Relaxed structures from a DFT study of interstitial H near the interface of SiO2 on Si0.5Ge0.5(001) strained to Si

They can include metastable forms and reference structures, such as a clean host or a free molecule. Learned potentials proposed many of the starting structures, and made any amorphous part.

A periodic cell (Ge44H7O69Si89, charge -1), relaxed in r2SCAN:
209
Lattice="10.8886 0 0 0 10.8886 0 0.5626 0.159 30.5215" pbc="T T T"
O 2.863 8.195 0.1
O 8.386 2.694 0.224
Si 4.403 4.16 0.617
Si 1.699 7.114 0.559
Si 3.942 9.342 0.613
Si 1.326 1.254 0.699
Si 7.295 1.564 0.74
Si 7.51 7.358 0.745
Si 9.151 9.11 0.723
Si 9.451 3.804 0.832
Si 2.796 5.419 1.826
Ge 0.148 8.247 1.948
Ge 5.626 8.242 1.92
Ge 5.735 2.82 2.03
Si 8.321 5.513 1.995
Si 2.822 10.898 1.994
Si 8.295 10.834 2.079
Ge 0.107 2.647 2.16
Ge 4.231 1.417 3.342
Ge 4.201 6.776 3.28
Si 1.527 4.128 3.353
Ge 9.721 6.817 3.424
Si 1.495 9.572 3.417
Si 6.9 9.569 3.449
Ge 9.618 1.273 3.54
Si 7.026 4.176 3.469
Si 2.901 2.836 4.732
Si 2.88 8.188 4.723
Ge 5.571 0.033 4.83
Si 8.326 2.771 4.846
Ge 0.178 5.422 4.846
Ge 5.554 5.456 4.818
Si 8.315 8.218 4.792
Ge 0.154 10.832 4.918
Ge 1.564 1.471 6.136
Si 4.2 4.104 6.235
Si 9.661 4.078 6.24
Ge 1.583 6.838 6.215
Ge 6.974 6.835 6.211
Si 4.2 9.526 6.154
Ge 6.973 1.405 6.251
Si 9.625 9.508 6.271
Si 2.907 0.07 7.457
Ge 0.182 2.773 7.639
Si 2.879 5.441 7.65
Si 8.244 5.36 7.595
Ge 10.998 8.138 7.632
Ge 5.583 8.237 7.618
Ge 5.561 2.756 7.662
Si 8.297 10.878 7.65
H 1.908 10.128 8.192
Ge 4.158 1.34 9.021
Ge 9.648 1.39 9.043
Ge 9.598 6.716 8.998
Si 1.55 4.096 9.061
Si 6.951 4.07 9.065
Ge 4.217 6.837 9.063
Si 6.954 9.55 9.059
Si 0.846 8.864 9.753
Si 8.313 8.164 10.385
Si 2.883 2.744 10.451
Si 8.305 2.76 10.47
Ge 5.596 5.419 10.478
Ge 11.03 5.404 10.453
Si 2.881 8.162 10.526
Ge 5.544 10.882 10.451
Ge 10.974 10.92 10.534
Si 9.591 9.478 11.82
Ge 1.57 1.372 11.885
Ge 6.93 1.377 11.882
Si 4.23 4.051 11.886
Si 9.675 4.066 11.886
Ge 1.586 6.711 11.9
Ge 7.011 6.821 11.87
Si 4.18 9.563 11.884
Ge 10.975 8.102 13.186
Ge 5.588 8.23 13.229
Si 8.183 10.753 13.206
Ge 11.06 2.72 13.294
Si 2.916 5.326 13.329
Si 8.351 5.418 13.291
Si 2.865 10.879 13.342
Ge 5.582 2.775 13.376
Ge 9.582 1.22 14.502
Ge 4.267 6.818 14.638
Si 1.452 9.423 14.562
Si 1.58 4.029 14.72
Si 7.034 4.139 14.747
Si 6.888 9.525 14.725
Ge 4.179 1.392 14.834
Ge 9.658 6.785 14.765
Si 10.927 10.704 15.861
Si 8.38 2.643 15.977
Si 2.801 8.148 15.972
Ge 11.12 5.38 16.119
Ge 5.82 5.692 16.132
Si 8.271 8.224 16.097
Ge 5.596 10.878 16.217
Si 3.022 2.964 16.258
O 1.079 0.868 16.572
Si 10.087 3.588 17.267
Si 7.315 1.154 17.435
Si 4.234 4.587 17.373
Si 1.833 6.567 17.408
Si 3.958 9.581 17.382
Si 9.439 9.743 17.382
Si 0.813 1.975 17.723
O 2.32 2.593 17.758
Ge 6.951 7.166 17.782
O 3.071 5.621 17.933
O 8.412 10.917 17.936
H 3.032 10.498 18.106
H 9.659 3.955 18.631
O 6.823 2.001 18.749
O 5.023 3.968 18.663
O 1.129 7.204 18.738
O 10.007 8.959 18.719
Si 5.344 8.536 18.891
O 11.22 1.162 19.043
Si 6.337 3.399 19.399
O 7.561 4.471 19.449
O 9.612 6.404 19.485
Si 10.651 7.661 19.455
Si 8.024 6.029 19.657
O 5.944 9.831 19.742
O 4.769 7.512 20.053
Si 10.938 1.216 20.624
O 5.871 3.101 20.907
O 9.348 1.162 20.99
O 11.055 8.123 20.958
O 0.687 2.591 21.158
O 7.756 6.34 21.249
Si 5.654 10.394 21.234
O 4.666 0.78 21.307
O 0.72 10.768 21.268
O 3.275 2.961 21.526
Si 4.574 7.661 21.654
Si 4.735 2.336 21.751
O 1.602 4.96 21.887
Si 10.952 9.429 21.903
O 7.055 10.877 21.857
O 3.045 7.27 22.01
Si 8.61 0.248 22.118
Si 1.792 3.34 22.055
O 4.947 9.189 22.07
O 9.374 9.71 22.17
O 5.525 6.66 22.488
Si 7.029 6.111 22.68
Si 2.335 6.063 22.816
O 7.016 4.551 23.14
O 5.226 2.525 23.288
O 0.811 9.153 23.302
O 8.753 0.989 23.541
O 1.517 2.831 23.563
O 3.48 5.234 23.607
O 1.339 6.667 23.931
O 7.71 6.972 23.875
Si 6.226 3.506 24.107
H 1.976 3.24 24.303
Si 0.678 8.041 24.461
O 10.028 7.739 24.758
Si 8.116 1.22 24.998
O 7.228 2.574 24.965
Si 3.937 5.128 25.142
O 5.362 4.382 25.16
Si 8.59 7.217 25.208
O 7.219 10.808 25.411
O 2.769 4.216 25.811
O 4.053 6.591 25.806
O 1.375 8.573 25.799
O 9.352 1.445 26.015
O 8.729 5.809 26.012
O 7.973 8.368 26.177
O 5.457 8.845 26.179
H 2.826 10.587 26.302
Si 6.902 9.564 26.41
O 0.789 2.694 26.655
Si 4.57 7.678 26.893
Si 2.162 9.433 26.92
Si 10.186 2.241 27.14
Si 2.063 3.575 27.115
O 9.389 3.617 27.482
Si 8.997 5.195 27.488
O 3.286 8.421 27.545
O 3.155 2.63 27.833
O 5.314 4.181 27.9
O 6.932 10.184 27.911
O 5.451 6.857 27.985
O 1.121 9.971 28.035
O 1.654 4.789 28.087
O 5.42 1.477 28.218
O 10.217 6.049 28.159
O 7.634 5.362 28.333
O 10.379 1.195 28.366
Si 4.608 2.843 28.507
Si 6.047 5.471 28.583
Si 6.185 0.258 28.981
Si 0.607 5.562 29.043
Si 11.049 10.772 29.064
O 1.421 6.768 29.745
O 9.939 9.748 29.66
H 7.779 7.282 29.834
O 5.114 10.252 29.803
O 7.276 0.949 29.941
O 4.468 3.14 30.091
O 10.922 4.511 30.112
H 2.456 2.315 30.219
O 5.761 5.412 30.18
O 0.986 0.338 30.368

A periodic cell (Ge44H7O69Si89, charge -1), relaxed in r2SCAN:
209
Lattice="10.8886 0 0 0 10.8886 0 0.5626 0.159 30.5215" pbc="T T T"
O 2.867 8.197 0.104
O 8.379 2.699 0.235
Si 4.416 4.133 0.621
Si 1.711 7.105 0.562
Si 3.952 9.337 0.623
Si 1.334 1.254 0.712
Si 7.524 7.348 0.747
Si 9.172 9.095 0.713
Si 7.298 1.558 0.75
Si 9.45 3.8 0.848
Si 2.81 5.406 1.812
Ge 5.642 8.226 1.921
Si 8.319 5.503 2.015
Ge 0.153 8.221 1.965
Si 2.834 10.893 2.001
Ge 5.724 2.787 2.055
Si 8.331 10.826 2.055
Ge 0.12 2.653 2.171
Ge 4.22 6.75 3.273
Ge 4.233 1.378 3.387
Si 1.574 4.113 3.356
Ge 9.738 6.779 3.443
Si 6.961 9.549 3.421
Si 1.509 9.553 3.419
Ge 9.632 1.267 3.538
Si 7.023 4.155 3.481
Si 2.89 8.154 4.715
Si 2.887 2.78 4.785
Ge 0.199 5.377 4.849
Ge 5.549 5.429 4.837
Si 8.329 8.193 4.784
Ge 5.597 10.856 4.831
Si 8.328 2.753 4.857
Ge 0.146 10.802 4.912
Ge 1.466 1.463 6.171
Ge 1.582 6.819 6.215
Ge 6.968 6.838 6.221
Si 4.191 9.48 6.151
Ge 6.954 1.392 6.253
Si 4.198 4.067 6.251
Si 9.658 4.072 6.266
Si 9.619 9.492 6.277
Si 3.481 0.624 6.945
Si 2.869 5.415 7.645
Si 8.322 5.443 7.618
Ge 0.169 8.185 7.639
Ge 5.542 8.202 7.637
Si 8.284 10.863 7.646
Ge 11 2.739 7.701
Ge 5.631 2.817 7.689
H 2.299 10.413 8.496
Ge 4.203 1.413 9.038
Ge 9.664 6.789 9.033
Si 6.929 9.541 9.048
Ge 9.61 1.326 9.101
Si 1.534 4.077 9.059
Si 7.033 4.139 9.082
Ge 4.182 6.798 9.084
Si 1.416 9.443 9.22
Si 8.28 8.167 10.401
Ge 5.525 10.877 10.447
Si 2.861 2.742 10.469
Si 8.295 2.755 10.497
Ge 5.596 5.412 10.488
Ge 11.018 5.374 10.461
Si 2.834 8.15 10.531
Ge 10.953 10.826 10.564
Ge 1.54 1.351 11.878
Ge 6.885 1.394 11.882
Si 4.201 4.066 11.884
Si 9.654 4.059 11.902
Ge 1.517 6.731 11.9
Ge 6.989 6.814 11.884
Si 9.532 9.467 11.875
Si 4.151 9.567 11.876
Ge 10.932 8.1 13.234
Ge 5.573 8.248 13.222
Si 8.174 10.805 13.217
Ge 11.057 2.725 13.292
Si 2.899 5.389 13.3
Si 8.325 5.41 13.299
Si 2.846 10.882 13.343
Ge 5.54 2.783 13.388
Ge 9.583 1.244 14.525
Ge 4.253 6.851 14.647
Si 1.436 9.434 14.571
Si 1.578 4.058 14.694
Si 6.882 9.537 14.715
Ge 4.154 1.388 14.848
Si 7.003 4.138 14.756
Ge 9.621 6.766 14.788
Si 10.917 10.714 15.876
Si 8.355 2.653 15.991
Si 2.784 8.165 15.987
Ge 11.112 5.377 16.122
Ge 5.804 5.704 16.134
Si 8.252 8.231 16.104
Si 3.013 2.982 16.248
Ge 5.59 10.884 16.217
O 1.073 0.872 16.587
Si 10.068 3.593 17.272
Si 7.301 1.158 17.445
Si 4.223 4.596 17.375
Si 1.821 6.572 17.411
Si 3.951 9.595 17.392
Si 9.426 9.748 17.39
Si 0.798 1.987 17.729
O 2.293 2.632 17.743
Ge 6.934 7.172 17.789
O 3.06 5.627 17.936
O 8.399 10.922 17.945
H 3.039 10.528 18.114
H 9.652 3.968 18.637
O 5.01 3.97 18.662
O 1.113 7.205 18.739
O 9.992 8.959 18.723
O 6.804 1.999 18.76
Si 5.331 8.539 18.901
O 11.221 1.178 19.056
Si 6.32 3.401 19.405
O 7.546 4.472 19.445
O 9.598 6.405 19.483
Si 10.637 7.663 19.461
Si 8.012 6.027 19.663
O 5.941 9.829 19.749
O 4.758 7.512 20.059
Si 10.935 1.216 20.637
O 5.853 3.111 20.912
O 9.344 1.155 20.996
O 11.046 8.122 20.96
O 0.677 2.588 21.182
Si 5.653 10.391 21.244
O 4.668 0.778 21.31
O 7.751 6.331 21.255
O 0.719 10.764 21.269
O 3.266 2.949 21.545
Si 4.57 7.657 21.663
Si 4.73 2.333 21.763
O 1.6 4.955 21.904
Si 10.953 9.425 21.911
O 7.056 10.868 21.864
O 3.043 7.263 22.019
Si 8.61 0.243 22.129
Si 1.786 3.336 22.079
O 4.943 9.185 22.076
O 9.376 9.706 22.182
O 5.523 6.654 22.49
Si 7.026 6.104 22.69
Si 2.338 6.056 22.832
O 7.014 4.542 23.148
O 5.233 2.513 23.296
O 0.824 9.146 23.302
O 8.753 0.986 23.548
O 1.51 2.829 23.586
O 3.485 5.225 23.616
O 1.348 6.663 23.948
O 7.707 6.965 23.882
Si 6.23 3.495 24.118
H 1.964 3.24 24.33
Si 0.683 8.039 24.469
O 10.029 7.738 24.742
Si 8.123 1.212 25.011
O 7.232 2.564 24.975
O 5.362 4.368 25.169
Si 3.94 5.12 25.154
Si 8.599 7.209 25.21
O 7.23 10.796 25.421
O 2.767 4.217 25.823
O 4.068 6.585 25.808
O 1.367 8.575 25.811
O 9.363 1.436 26.019
O 8.749 5.798 26.005
O 7.988 8.356 26.185
O 5.474 8.831 26.194
H 2.859 10.565 26.276
Si 6.918 9.552 26.425
O 0.8 2.681 26.664
Si 4.582 7.665 26.905
Si 2.182 9.432 26.916
Si 10.196 2.231 27.149
Si 2.072 3.562 27.13
O 9.398 3.607 27.482
Si 9.012 5.186 27.485
O 3.294 8.41 27.545
O 3.171 2.614 27.83
O 5.331 4.162 27.9
O 6.953 10.17 27.924
O 5.452 6.837 27.999
O 1.162 9.999 28.033
O 1.666 4.765 28.114
O 5.433 1.455 28.207
O 10.236 6.038 28.15
O 7.646 5.358 28.321
O 10.383 1.185 28.375
Si 4.625 2.823 28.505
Si 6.062 5.451 28.589
Si 6.197 0.247 28.988
Si 0.614 5.555 29.054
Si 11.071 10.767 29.069
O 9.982 9.712 29.645
O 1.43 6.765 29.746
H 7.814 7.235 29.838
O 5.128 10.241 29.81
O 7.282 0.953 29.943
O 4.49 3.113 30.089
O 10.913 4.517 30.126
H 2.467 2.31 30.229
O 5.79 5.378 30.186
O 0.99 0.339 30.381

A periodic cell (Ge44H7O69Si89, charge +1), relaxed in r2SCAN:
209
Lattice="10.8886 0 0 0 10.8886 0 0.5626 0.159 30.5215" pbc="T T T"
O 2.843 8.157 0.12
O 8.364 2.661 0.236
Si 4.389 4.138 0.612
Si 1.678 7.076 0.564
Si 3.92 9.315 0.595
Si 1.308 1.223 0.683
Si 7.273 1.533 0.745
Si 7.492 7.336 0.735
Si 9.125 9.095 0.723
Si 9.437 3.771 0.817
Si 2.788 5.387 1.847
Ge 0.126 8.223 1.941
Ge 5.601 8.215 1.9
Ge 5.712 2.792 2.033
Si 8.3 5.482 1.974
Si 2.81 10.874 1.984
Ge 0.094 2.612 2.15
Si 8.271 10.812 2.099
Ge 4.212 1.385 3.348
Ge 4.198 6.755 3.282
Si 1.525 4.058 3.359
Ge 9.701 6.781 3.4
Si 1.482 9.546 3.4
Si 6.843 9.546 3.438
Ge 9.613 1.252 3.545
Si 7.013 4.149 3.458
Si 2.879 8.184 4.711
Si 8.253 8.171 4.733
Si 2.88 2.762 4.775
Si 8.315 2.753 4.841
Ge 0.15 5.356 4.807
Ge 5.543 5.423 4.814
Ge 0.153 10.8 4.911
Ge 5.527 10.893 4.855
Ge 1.608 6.751 6.142
Ge 1.536 1.388 6.216
Ge 6.963 1.385 6.241
Si 4.188 4.079 6.231
Si 9.655 4.051 6.25
Ge 6.956 6.814 6.207
Si 4.162 9.498 6.208
Si 9.535 9.503 6.186
Ge 10.772 7.883 7.371
Ge 5.586 2.77 7.647
Si 8.262 5.372 7.603
Ge 5.581 8.211 7.63
Si 2.883 10.895 7.597
Ge 0.159 2.746 7.666
Si 2.876 5.415 7.655
Si 8.287 10.862 7.652
H 0.725 8.847 8.433
Ge 4.201 1.373 9.037
Ge 9.642 1.351 9.065
Si 1.551 4.077 9.059
Si 6.969 4.079 9.071
Ge 9.584 6.695 9.078
Ge 4.215 6.812 9.061
Si 6.946 9.548 9.056
Si 1.717 9.739 9.254
Si 8.298 8.186 10.407
Si 2.899 2.759 10.461
Si 8.314 2.756 10.48
Ge 5.611 5.425 10.485
Ge 11.054 5.376 10.472
Si 2.92 8.197 10.523
Ge 5.57 10.898 10.465
Ge 11.02 10.911 10.554
Si 9.61 9.477 11.839
Ge 1.589 1.404 11.912
Ge 6.928 1.412 11.893
Si 4.233 4.081 11.886
Si 9.671 4.068 11.902
Ge 1.541 6.788 11.873
Ge 7.019 6.821 11.887
Si 4.215 9.589 11.908
Ge 10.967 8.122 13.241
Ge 5.619 8.25 13.241
Si 8.231 10.811 13.19
Ge 11.077 2.756 13.309
Si 2.922 5.421 13.275
Si 8.354 5.421 13.304
Ge 5.574 2.803 13.392
Si 2.885 10.901 13.355
Ge 9.614 1.252 14.521
Ge 4.285 6.854 14.647
Si 1.474 9.45 14.576
Si 1.607 4.097 14.689
Si 6.942 9.55 14.705
Si 7.033 4.155 14.763
Ge 9.652 6.78 14.788
Ge 4.192 1.406 14.852
Si 10.95 10.729 15.88
Si 8.389 2.664 15.985
Si 2.819 8.173 15.984
Ge 11.14 5.396 16.128
Ge 5.834 5.717 16.143
Si 8.288 8.243 16.11
Si 3.039 3.004 16.246
Ge 5.634 10.893 16.203
O 1.1 0.909 16.561
Si 10.095 3.608 17.27
Si 7.333 1.171 17.445
Si 4.252 4.608 17.385
Si 1.848 6.592 17.422
Si 3.99 9.608 17.376
Si 9.464 9.76 17.399
Si 0.822 1.999 17.733
O 2.315 2.656 17.73
Ge 6.964 7.189 17.797
O 3.087 5.643 17.925
O 8.43 10.934 17.93
H 3.068 10.563 18.052
H 9.662 3.996 18.622
O 6.829 2.014 18.744
O 5.038 3.978 18.659
O 1.139 7.223 18.739
O 10.023 8.969 18.721
Si 5.353 8.561 18.907
O 11.234 1.173 19.037
Si 6.348 3.41 19.411
O 7.572 4.482 19.428
O 9.622 6.418 19.475
Si 10.663 7.674 19.474
Si 8.042 6.031 19.672
O 5.954 9.858 19.736
O 4.773 7.529 20.047
Si 10.953 1.23 20.631
O 5.885 3.113 20.911
O 9.363 1.18 20.992
O 11.067 8.136 20.966
O 0.706 2.611 21.133
Si 5.663 10.416 21.239
O 4.671 0.797 21.297
O 7.77 6.336 21.253
O 0.733 10.778 21.264
O 3.289 2.985 21.509
Si 4.582 7.673 21.658
Si 4.739 2.35 21.755
O 7.066 10.902 21.846
O 1.612 4.977 21.884
Si 10.961 9.445 21.915
Si 1.805 3.358 22.047
O 3.055 7.282 22.008
Si 8.621 0.264 22.121
O 4.961 9.201 22.061
O 9.379 9.723 22.157
O 5.537 6.667 22.475
Si 7.035 6.111 22.69
Si 2.344 6.076 22.821
O 7.016 4.552 23.147
O 5.226 2.533 23.291
O 0.808 9.168 23.315
O 1.526 2.828 23.544
O 8.757 0.989 23.551
O 3.487 5.246 23.612
O 1.348 6.681 23.932
O 7.718 6.973 23.878
Si 6.228 3.507 24.116
H 1.985 3.224 24.293
Si 0.68 8.048 24.471
O 10.034 7.735 24.774
Si 8.105 1.21 25.004
O 7.225 2.568 24.972
Si 3.933 5.12 25.15
O 5.363 4.382 25.172
Si 8.594 7.215 25.216
O 7.202 10.799 25.409
O 2.768 4.191 25.805
O 4.036 6.574 25.835
O 1.38 8.579 25.809
O 9.331 1.42 26.038
O 8.722 5.804 26.022
O 7.969 8.361 26.185
O 5.448 8.827 26.188
H 2.818 10.598 26.348
Si 6.892 9.552 26.405
O 0.776 2.672 26.651
Si 4.558 7.668 26.909
Si 2.158 9.429 26.938
Si 10.175 2.227 27.144
Si 2.05 3.554 27.101
O 9.382 3.604 27.495
Si 8.98 5.18 27.492
O 3.28 8.417 27.57
O 3.134 2.612 27.842
O 5.291 4.17 27.918
O 6.92 10.171 27.912
O 5.436 6.851 28.013
O 1.638 4.77 28.076
O 1.106 9.943 28.064
O 5.409 1.468 28.239
O 10.192 6.031 28.189
O 7.618 5.343 28.345
O 10.376 1.19 28.386
Si 4.585 2.83 28.51
Si 6.033 5.459 28.588
Si 6.166 0.234 28.976
Si 0.592 5.527 29.037
Si 11.028 10.754 29.067
O 9.905 9.741 29.673
O 1.406 6.723 29.765
H 7.761 7.259 29.827
O 5.088 10.225 29.797
O 7.248 0.899 29.972
O 4.437 3.123 30.103
O 10.927 4.467 30.117
H 2.43 2.279 30.197
O 5.753 5.393 30.197
O 0.95 0.296 30.4

A periodic cell (Ge44H7O69Si89, charge +1), relaxed in r2SCAN:
209
Lattice="10.8886 0 0 0 10.8886 0 0.5626 0.159 30.5215" pbc="T T T"
O 2.866 8.179 0.117
O 8.387 2.681 0.236
Si 4.404 4.147 0.602
Si 1.698 7.097 0.552
Si 3.942 9.334 0.602
Si 1.318 1.246 0.684
Si 7.296 1.549 0.736
Si 7.504 7.35 0.74
Si 9.144 9.102 0.723
Si 9.453 3.794 0.826
Si 2.807 5.411 1.827
Ge 0.141 8.228 1.942
Ge 5.625 8.238 1.919
Ge 5.733 2.806 2.023
Si 8.313 5.501 1.985
Si 2.816 10.888 1.98
Si 8.297 10.828 2.091
Ge 0.112 2.639 2.158
Ge 4.226 1.401 3.328
Si 1.534 4.117 3.348
Ge 4.212 6.767 3.278
Ge 9.714 6.797 3.417
Si 1.493 9.557 3.399
Ge 9.631 1.268 3.543
Si 7.026 4.161 3.459
Si 6.895 9.559 3.452
Si 2.909 2.822 4.724
Si 2.869 8.172 4.708
Ge 5.557 0.03 4.833
Si 8.332 2.767 4.84
Ge 0.171 5.397 4.837
Ge 5.564 5.445 4.812
Si 8.309 8.2 4.779
Ge 0.156 10.801 4.911
Ge 1.539 1.461 6.132
Ge 6.977 1.4 6.237
Si 4.202 4.101 6.22
Ge 1.583 6.807 6.197
Ge 6.98 6.828 6.213
Si 4.205 9.476 6.158
Si 9.67 4.063 6.253
Si 9.605 9.5 6.263
Si 3.075 0.2 7.39
Ge 5.614 2.805 7.635
Si 2.869 5.418 7.638
Si 8.296 5.401 7.611
Ge 10.991 8.116 7.601
Ge 5.583 8.206 7.64
Si 8.284 10.865 7.644
Ge 0.166 2.739 7.669
H 2.049 10.365 8.383
Ge 4.239 1.411 9.044
Ge 9.633 1.339 9.063
Si 1.545 4.083 9.055
Si 6.994 4.104 9.07
Ge 9.626 6.742 9.052
Ge 4.205 6.796 9.057
Si 6.949 9.544 9.057
Si 1.271 9.289 9.278
Si 8.281 8.159 10.409
Si 2.871 2.747 10.454
Si 8.304 2.746 10.477
Ge 5.596 5.409 10.484
Ge 11.024 5.365 10.466
Si 2.876 8.149 10.516
Ge 5.554 10.876 10.46
Ge 10.943 10.846 10.569
Ge 1.564 1.347 11.874
Ge 6.907 1.4 11.887
Si 4.212 4.062 11.883
Si 9.653 4.053 11.9
Ge 1.516 6.742 11.89
Ge 6.994 6.804 11.887
Si 9.535 9.454 11.882
Si 4.163 9.575 11.881
Ge 10.94 8.101 13.241
Ge 5.576 8.236 13.22
Si 8.176 10.798 13.218
Ge 11.058 2.715 13.281
Si 2.901 5.389 13.288
Si 8.333 5.406 13.304
Ge 5.555 2.788 13.388
Si 2.857 10.881 13.35
Ge 9.589 1.236 14.52
Ge 4.26 6.839 14.644
Si 1.447 9.431 14.574
Si 1.578 4.058 14.681
Si 6.885 9.529 14.713
Ge 4.169 1.389 14.843
Si 7.012 4.141 14.763
Ge 9.628 6.762 14.79
Si 10.924 10.713 15.877
Si 8.367 2.65 15.986
Si 2.794 8.157 15.983
Ge 11.117 5.37 16.119
Ge 5.812 5.706 16.139
Si 8.257 8.229 16.103
Si 3.017 2.984 16.238
Ge 5.594 10.878 16.215
O 1.077 0.891 16.557
Si 10.074 3.59 17.274
Si 7.306 1.157 17.445
Si 4.229 4.592 17.376
Si 1.823 6.57 17.413
Si 3.954 9.591 17.387
Si 9.436 9.745 17.393
Si 0.804 1.982 17.729
O 2.299 2.635 17.725
Ge 6.94 7.178 17.795
O 3.064 5.625 17.92
O 8.404 10.919 17.927
H 3.025 10.534 18.07
O 5.017 3.962 18.649
H 9.645 3.98 18.627
O 6.81 2.002 18.745
O 1.114 7.205 18.728
O 9.998 8.952 18.712
Si 5.332 8.548 18.909
O 11.222 1.16 19.037
Si 6.327 3.4 19.408
O 7.55 4.473 19.425
O 9.602 6.403 19.47
Si 10.642 7.66 19.467
Si 8.021 6.021 19.669
O 5.934 9.846 19.735
O 4.761 7.514 20.051
Si 10.942 1.215 20.629
O 5.862 3.11 20.908
O 9.351 1.16 20.985
O 11.05 8.125 20.958
O 0.692 2.596 21.139
O 7.753 6.331 21.25
Si 5.652 10.402 21.241
O 4.666 0.787 21.304
O 0.726 10.764 21.259
O 3.272 2.968 21.526
Si 4.569 7.661 21.662
Si 4.728 2.341 21.762
O 7.06 10.877 21.846
O 1.596 4.964 21.891
Si 10.956 9.431 21.912
O 3.042 7.267 22.008
Si 8.613 0.25 22.12
Si 1.787 3.345 22.056
O 4.946 9.19 22.062
O 9.378 9.713 22.17
O 5.526 6.659 22.481
Si 7.026 6.105 22.69
Si 2.335 6.062 22.824
O 7.013 4.545 23.142
O 5.226 2.523 23.293
O 0.819 9.15 23.304
O 8.749 0.992 23.541
O 1.502 2.823 23.556
O 3.483 5.231 23.607
O 1.349 6.669 23.944
O 7.71 6.966 23.877
Si 6.227 3.502 24.115
H 1.965 3.219 24.302
Si 0.68 8.042 24.468
O 10.029 7.736 24.755
Si 8.113 1.215 25
O 7.227 2.569 24.974
Si 3.936 5.122 25.144
O 5.364 4.38 25.168
Si 8.595 7.211 25.208
O 7.219 10.8 25.412
O 2.771 4.204 25.811
O 4.049 6.582 25.815
O 1.365 8.581 25.812
O 9.348 1.433 26.021
O 8.734 5.802 26.014
O 7.974 8.357 26.182
O 5.457 8.837 26.186
H 2.821 10.592 26.324
Si 6.904 9.553 26.405
O 0.789 2.679 26.659
Si 4.566 7.672 26.896
Si 2.162 9.431 26.929
Si 10.184 2.232 27.139
Si 2.064 3.559 27.109
O 9.39 3.608 27.495
Si 8.996 5.186 27.487
O 3.284 8.416 27.555
O 3.154 2.614 27.836
O 5.314 4.171 27.91
O 6.938 10.17 27.913
O 5.443 6.852 27.999
O 1.659 4.768 28.094
O 1.128 9.959 28.064
O 5.43 1.471 28.231
O 10.214 6.036 28.175
O 7.636 5.359 28.342
O 10.376 1.19 28.376
Si 4.606 2.832 28.502
Si 6.048 5.465 28.578
Si 6.191 0.243 28.973
Si 0.61 5.545 29.037
Si 11.041 10.765 29.065
O 9.927 9.742 29.672
O 1.424 6.75 29.751
H 7.767 7.274 29.833
O 5.118 10.241 29.807
O 7.278 0.918 29.959
O 4.458 3.126 30.096
O 10.94 4.502 30.131
H 2.446 2.3 30.199
O 5.766 5.402 30.186
O 0.954 0.326 30.397
